{"formula": "amorphous ternary oxide containing indium and gallium in a mole ratio of 1 to 2", "case": "O atom (bonded to 1 In and 2 Ga; 3.17 Å from the defect) at an O vacancy (charge +2; the missing O was bonded to 1 In and 2 Ga; nearest metals Ga at 2.1 Å, In at 2.1 Å, Ga at 2.2 Å, Ga at 2.6 Å and Ga at 3.4 Å)", "xc": "r²SCAN", "remark": "such values missed their lab check; a learned potential made the glass", "¹⁷O quadrupole coupling C_Q (eQV_zz/h) [MHz]": 4.45, "quadrupolar asymmetry parameter ηQ": 0.51}
{"formula": "ZnO (P63mc) with Nb on 1.39% of the Zn sites (5.9×10²⁰ cm⁻³)", "case": "periodic array of neutral dopants, at the undoped r2SCAN lattice, site symmetry m, no spin-orbit coupling", "xc": "LAK on r2SCAN geometries", "remark": "not checked against measurements; another form is close in energy, and other methods may prefer it; one dopant per cell can't show mixed charge states", "ratio of free-electron concentration to dopant concentration": 2}
{"formula": "α-quartz SiO2", "sg": "P3221", "case": "S on O's site next to a vacancy of O, charge -1, spin 1/2, about C1 symmetry, nucleus: O with 2 Si at 1.60 to 1.69 Å, 1.69 Å from the atom with the most spin", "xc": "HSE06", "remark": "a lower, rearranged state exists", "atomic p spin population ρp (PAW sphere) [electrons]": 0.060}
{"formula": "β-Si3N4(0001) with NH2 and NH coverages of 6.0 and 6.0 nm⁻²", "case": "band of the N-H stretch of weakly hydrogen-bonded NH bonded to two Si (one mode per cell) at the reacting site after the step N-H* + Hf(OMe)4 → N-Hf(OMe)3* + MeOH, A_cell = 1.5 nm²", "xc": "PBEsol", "remark": "not checked against measurements; the product may have lower forms; rough, from few k-points", "IR band intensity per simulation cell (sum over both field directions parallel to the surface) [km/mol]": 79}
{"formula": "amorphous ternary oxide containing indium and gallium in a mole ratio of 2 to 1", "case": "O atom (bonded to 3 In and 1 Ga; 3.20 Å from the defect) at interstitial H (charge +1; as a hydroxyl; nearest metals Ga at 2.4 Å, In at 2.6 Å, Ga at 2.8 Å, Ga at 2.9 Å and In at 3.0 Å)", "xc": "HSE06 on r2SCAN geometries", "remark": "such values missed their lab check; a learned potential made the glass", "¹⁷O quadrupole coupling C_Q (eQV_zz/h) [MHz]": 3.24}
{"formula": "GaAl7N8", "sg": "Cm", "case": "Li on Al's site, an ordered alloy, on the 2a site with 4 N neighbours at a mean 1.90 Å", "xc": "r2SCAN with HSE06 band edges + a polaron self-interaction correction", "remark": "a lower state may be missing", "0–0 transition energy for electron capture starting from charge state -1 [eV]": 3.12, "reorganisation energy λ for electron capture by a centre of charge -1 [eV]": 0.76, "mean energy of the phonons coupled to electron capture by a center of charge -1 [meV]": 76, "lower-bound estimate of the Huang–Rhys parameter S for electron trapping in charge state -1": 10.0, "classical barrier for nonradiative electron capture in the -1 charge state [eV]": 1.82, "spectral width of the emission at room temperature (e⁻ capture, initial q = -1) [eV]": 0.60}
{"formula": "SiH2I2* → SiHI2* + H* on a RuSi(110) slab (CsCl type, Ru/Si-terminated) with a preadsorbed I coverage of 5.1 nm⁻²", "case": "lateral cell area: 0.97 nm²", "xc": "RPBE//rev-vdW-DF2", "remark": "the layer rearranges into a higher form than its reference, and a lower one may exist", "reverse barrier referenced to the products adsorbed separately [eV]": 0.63}
{"formula": "an In vacancy with added 2 H near the interface of amorphous HfO2 on amorphous In2O3", "case": "3.0 Å into the amorphous In2O3 from interface 1", "xc": "r²SCAN", "remark": "one site in one model; includes a wider rearrangement of the stack; not checked against measurements", "energy required to remove 2 H as free atoms, with EF at the CBM of amorphous In2O3 [eV]": 8.52}
{"formula": "amorphous ternary oxide containing indium and zinc in a mole ratio of 1 to 1", "case": "In atom (bonded to 6 O; 2.90 Å from the defect) at interstitial H (charge -1; as a hydroxyl; nearest metals In at 2.5 Å, In at 2.5 Å, In at 2.7 Å, Zn at 2.8 Å and In at 2.9 Å)", "xc": "HSE06 on r2SCAN geometries", "remark": "such values missed their lab check, which had only other elements; a learned potential made the glass; it may ionize in a larger cell; metals trap two of the electrons, and in HSE06 such forms are almost never as stable as charge +1", "¹¹⁵In nuclear quadrupole coupling constant (C_Q) [MHz]": 194}
{"formula": "clean CaO(100) surface", "case": "reaction Ca* + HfCl4(g) → [1 Hf in Ca's place, with 2 Cl adsorbed]* + CaCl2(g) at a top Ca atom (originally bonded to 5 O), A = 1.37 nm² per surface cell", "xc": "ωB97M-V//r2SCAN+rVV10", "remark": "not checked against measurements", "ΔE_conv [eV]": -2.67}
{"formula": "gaseous GaMe2Ph", "case": "name: dimethyl(phenyl)gallium", "xc": "binary-encounter-Bethe (BEB) theory on G0W0 levels//ωB97X-D3(BJ)", "remark": "not checked against measurements", "total EI cross section (70 eV) [Å²]": 24.1, "total EI cross section (100 eV) [Å²]": 23.3, "total EI cross section (200 eV) [Å²]": 18.5, "total EI cross section (500 eV) [Å²]": 11.0, "total EI cross section (1000 eV) [Å²]": 6.74}
{"formula": "ZrC", "sg": "Fm-3m, #225", "case": "Sb-for-Zr substitution", "xc": "r²SCAN", "remark": "not checked against measurements", "heat of solution of antimony (references: bulk Sb and bulk Zr) [eV]": 6.61}
{"formula": "reaction Ru(Me-amd)2(CO)2* → Ru(Me-amd)(CO)2* + Me-amd* on Ru(0001) precovered with 3.8 NH per nm²", "case": "1.59 nm² cell, Me-amd: N,N'-dimethylacetamidinate", "xc": "rev-vdW-DF2", "remark": "this method missed its lab check on clean surfaces' barriers; the barrier may be far too high, as the path may not begin at the reactant's lowest pose; DFT didn't follow the whole path", "Ea from the adsorbed reactant [eV]": 0.56, "apparent activation barrier, referenced to the gas-phase reactant [eV]": -3.15}
{"formula": "CH3C(O)CHC(CH2)O ligand transfer from adsorbed Ir(CH3C(O)CHC(CH2)O)(acac) to the Ir(100) surface leaving adsorbed Ir(acac)", "case": "acac: acetylacetonate", "xc": "harmonic transition-state theory on RPBE//rev-vdW-DF2", "remark": "the barrier may be far too high, as the path may not begin at the reactant's lowest pose", "log10(kf/s⁻¹) at 200 °C": 8.2, "log10(kf/s⁻¹) at 300 °C": 9.4, "log10(kf/s⁻¹) at 400 °C": 10.2, "log10(k_rev/s⁻¹) at 300 °C, per site at unit coverages": 9.6}
{"formula": "zinc-blende BN", "case": "C-vacancy pair (C(N)–V(N)), charge +2, Cs symmetry, local vibrational mode: the only one, mainly a stretch of B-C", "xc": "r²SCAN", "remark": "may lie within the host's longitudinal optical band", "vibrational frequency in the harmonic approximation [1/cm]": 1386, "ω_harm (¹²C → ¹³C at the defect's C) [1/cm]": 1365, "ω_harm (¹¹B → ¹⁰B at one B site 1.48 Å from the defect C) [1/cm]": 1414}
{"formula": "BeTe", "sg": "F-43m", "case": "in tension along [100], other stresses relaxed", "xc": "RPBE", "remark": "the same calculation in r2SCAN missed its lab check; in r2SCAN an instability sets in before the peak", "theoretical tensile strength, taken at the first true-stress peak [GPa]": 22.4}
{"formula": "an extra La atom in amorphous Y2Si2O7", "case": "charge +3, mean over cells", "xc": "DD-PBE0 on r2SCAN geometries", "remark": "not checked against measurements; a learned potential made the glass; a lower path may be missing", "barrier for 10 Å migration out of its deepest site [eV]": 4.00}
{"formula": "AlN(10-10), with one F on each top Al and one H on each top N", "case": "etch step *Al + *NH2 + HBr(g) → *Al-Br + NH3(g) (HBr turning NH2 into NH3; once the site has reacted with 1 HBr), 0.93 nm² cell", "xc": "r2SCAN+rVV10", "remark": "not checked against measurements; includes a rearrangement after desorption; includes the relief of any strain from the step before; the reference surface relaxed to a lower form", "E_des of the gaseous product [eV]": -1.92}
{"formula": "bare amorphous InGaZnO4", "case": "band of the symmetric C-H stretch of CH3 bonded to Ga (one mode per cell) at the reacting site after the step AlMe2* → AlMe* + Me* (earlier: AlMe3 monomer dissociates at its bond to Me), 1.2 nm² cell", "xc": "r2SCAN+rVV10", "remark": "not checked against measurements; one small patch, and a learned potential made the glass; the product may have lower forms", "absolute IR intensity A per cell (E-field perpendicular to the surface) [km/mol]": 1.0}
{"formula": "3R-MoS2", "case": "Ce-for-Mo substitution", "xc": "r2SCAN+rVV10 with HSE06 band edges", "remark": "such peaks were too low in GaN; not checked against measurements", "vertical emission energy for radiative electron capture by the -1 state [eV]": 0.87}
{"formula": "m-HfO2", "case": "Ir-for-Hf substitution, Δμi = 0 for all elements, relative to the elemental phases", "xc": "HSE06", "remark": "an unsure finite-size correction; a hybrid suits this metal reservoir poorly; not checked against measurements", "formation energy E_f of the defect with charge -5 for a Fermi level at the top of the valence band [eV]": 32.52}
{"formula": "bare Ta(110) surface", "case": "ordered monolayer of the phosphonic acid C4H11O3P (R-PO(OH)2 → RPO3* + H2, R = butyl)", "xc": "rev-vdW-DF2", "remark": "this kind of calculation missed its lab check", "most stable coverage by energy per molecule (among 3.72, 4.35 and 5.21) [molecules/nm²]": 3.72}
{"formula": "gaseous BBr", "case": "name: boron monobromide", "xc": "binary-encounter-Bethe (BEB) theory on G0W0 levels//ωB97X-D3(BJ)", "remark": "not checked against measurements", "energy of the electron-impact ionisation cross-section maximum [eV]": 62}
{"formula": "Rh(acac) + GeH4 → RhH(GeH3)(acac) (oxidative addition, gas phase)", "case": "acac: acetylacetonate", "xc": "PBE0-D3(BJ)//ωB97X-D3(BJ)", "remark": "the same calculation in ωB97M-V missed its lab check on transition metals' reaction enthalpies; a ground state's spin is unsure; a species has a lower, rearranged form; the bond is only partly broken in the product", "reaction enthalpy ΔHr (298 K) [kJ mol⁻¹]": -154.1}
{"formula": "iodine-doped In2O3 (Ia-3) containing 4.8×10²⁰ cm⁻³ of substitutional I_O (1.04% of that sublattice)", "case": "periodically repeated neutral dopants, lattice constants fixed at the undoped r2SCAN values, no SOC", "xc": "r²SCAN", "remark": "the same calculation in HSE06 missed its lab check", "calculated ΔEg (undoped host, same electron density, jellium background) [eV]": -0.009, "blue shift of the absorption edge of the undoped host at the same electron concentration in jellium [eV]": 0.846, "optical effective mass of the undoped host with the same number of electrons added in a jellium background [mₑ]": 0.329, "bare free-carrier plasmon energy of the impurity-free host with the same number of added electrons in jellium [eV]": 1.41}
{"formula": "supported Sn_4 cluster on 1L HfS2 (1T polytype)", "case": "lowest-energy structure found, unreacted with the surface", "xc": "r2SCAN+rVV10", "remark": "this method missed its lab check", "Eb/n relative to isolated adatoms (positive = attractive) [eV]": 0.65, "dissociation energy for loss of one atom as an isolated adatom [eV]": 1.61, "mean adsorption energy per atom relative to free atoms (positive = exothermic) [eV]": 2.64, "E_2 + E_2 − EN (adsorbed clusters, N the total number of atoms) [eV]": 2.27}
{"formula": "4H-SiC", "sg": "P63mc, #186", "case": "C-O pair (C(i)–O(i)), 4H polytype, charge -1, Cs symmetry, local vibrational mode: the highest of 5 found about its light atoms, mainly a stretch of C-C", "xc": "HSE06 at r2SCAN's lattice", "vibrational frequency in the harmonic approximation [1/cm]": 1417}
{"formula": "a-InGaZnO (In:Ga:Zn = 3:1:2)", "case": "Zn atom (bonded to 4 O; 3.94 Å from the defect) at an O vacancy holding two H (charge 0; as two H on metals; the missing O was bonded to 2 In, 1 Ga and 1 Zn; nearest metals In at 2.0 Å, In at 2.2 Å, Ga at 2.3 Å, Zn at 2.8 Å and Ga at 3.3 Å)", "xc": "LAK on r2SCAN geometries", "remark": "such values missed their lab check; a learned potential made the glass; includes a lasting rearrangement of the glass", "C_Q(⁶⁷Zn) [MHz]": 14.4}
{"formula": "Mo", "sg": "Im-3m, #229", "case": "Ti_Mo–P_Mo defect pair, supercell of 108 sites, pair 5.22 Å apart on sites 5.23 Å apart, no host atom adjacent to both", "xc": "RPBE on rescaled r2SCAN geometries", "remark": "the same calculation in r2SCAN missed its lab check on indium's pairs in Cu and Ag", "Eb (positive if bound) [eV]": 0.003}
{"formula": "amorphous ternary oxide containing indium and zinc in a mole ratio of 1 to 3", "case": "O atom (bonded to 4 Zn at 1.92 to 2.12 Å), quenched structure 7, no defects", "xc": "r²SCAN", "remark": "such values missed their lab check; a learned potential made the glass", "¹⁷O quadrupole coupling C_Q (eQV_zz/h) [MHz]": 1.81, "quadrupolar asymmetry parameter ηQ": 0.52}
{"formula": "ZrSi2", "sg": "Cmcm", "case": "Cl trapped at a vacancy of Si, the lowest of the inequivalent Si sites", "xc": "r²SCAN", "remark": "not checked against measurements; includes the vacancy's move to another kind of site", "base-10 logarithm of the number of vacancies per host atom needed to bind half of the chlorine atoms at 100 °C": -49.1, "base-10 logarithm of the number of vacancies per host atom needed to bind half of the chlorine atoms at 400 °C": -27.3, "base-10 logarithm of the number of vacancies per host atom needed to bind half of the chlorine atoms at 800 °C": -17.2}
{"formula": "Si_N-doped cubic BN (F-43m) at 6.25% N-site occupancy (5.3×10^21 cm^-3)", "case": "non-SOC calculation, ordered array of charge-neutral dopants, undoped r2SCAN cell parameters, dopant point group -43m", "xc": "TASK on r2SCAN geometries", "remark": "not checked against measurements; another form is close in energy, and other methods may prefer it; its carriers are neither clearly free nor bound; the valence band edge is ill-defined", "calculated band center of the majority-spin Si p states within the gap relative to E_VBM [eV]": 1.28, "calculated majority-spin Si p gap-level bottom above the VBM [eV]": 0.96, "calculated upper edge of the majority-spin Si p in-gap level relative to the VBM [eV]": 1.62, "occupancy of the majority-spin Si p level in the band gap [%]": 100, "share on Si of the majority-spin Si p level in the gap [%]": 28}